{"compound": "Pt2NiCu5", "space_group": "Pbam, no. 55", "system": "neutral copper vacancy (site 2 of 3), 32 atoms/cell", "method": "HSE", "DOS within ~0.4 eV of EF [states/eV per atom]": 0.359}
{"compound": "WSi", "system": "thin (101)-oriented layer, slab thickness of about 11 Å", "method": "r²SCAN", "vacuum work function [eV]": 4.80}
{"compound": "Rb2PdBr4Cl2", "space_group": "I4/mmm", "system": "neutral Pd-on-Br antisite, 36-atom cell", "method": "r²SCAN", "average outward breathing displacement of the defect's nearest neighbours [Å]": -0.079, "maximum host-atom displacement [Å]": 0.326}
{"compound": "Fe2Co2Pd", "system": "thin (101)-oriented layer, around 11 Å in thickness, indices relative to the ordered structure's axes", "method": "r²SCAN", "calculated band gap [eV]": 0.00}
{"compound": "MgZrRhCu", "space_group": "F-43m, no. 216", "system": "hafnium substitutional on zirconium, substitution level 1/8", "method": "r²SCAN", "length of lattice vector a [Å]": 6.377, "mean dopant–neighbour distance over the 8 closest atoms [Å]": 2.736, "ΔV/V (per-atom volumes) [%]": -0.274}
{"compound": "Chevrel-phase NaMo6Se8", "system": "sulfur substitutional on selenium (next to 4 Mo), substitution level 1/16", "method": "SevenNet-l3i5 (machine-learned potential)", "substitution energy [eV]": -0.29}
{"compound": "Hf3PdNiSi3", "space_group": "Amm2, no. 38", "system": "neutral hafnium vacancy (next to 6 Hf, 4 Ni and 5 Si), 48 atoms/cell", "method": "r2SCAN+SOC", "DOS within ~0.4 eV of EF [states/eV per atom]": 0.418}
{"compound": "Li4Ba3Bi4", "space_group": "C2/m, no. 12", "method": "r²SCAN", "length of lattice vector a [Å]": 9.370, "lattice parameter b [Å]": 16.82, "cell length c [Å]": 5.111}
{"compound": "Nb3VN4(11-20)", "space_group": "P3m1, no. 156", "system": "6.2 Å thick film", "method": "GGA-PBEsol", "ionisation energy [eV]": 4.17}
{"compound": "MgZn3SeTe3", "space_group": "Pmm2", "system": "neutral Mg interstitial, 32-atom cell", "method": "DFT-LDA", "calculated largest energy gap near the Fermi level [eV]": 0.704, "calculated HOMO-LUMO gap [eV]": 0.704}
{"compound": "HfPo", "space_group": "P63/mmc", "system": "neutral Hf vacancy, 36-atom cell", "method": "optB88-vdW", "DOS within ~0.4 eV of EF [states/eV per atom]": 0.545}
{"compound": "yttrium scandium aluminum garnet", "space_group": "Ia-3d, no. 230", "system": "neutral scandium antisite on the yttrium site, 80-site supercell, all Δμ = 0 relative to the elemental phases", "method": "GGA-PBEsol", "formation enthalpy [eV]": 0.98}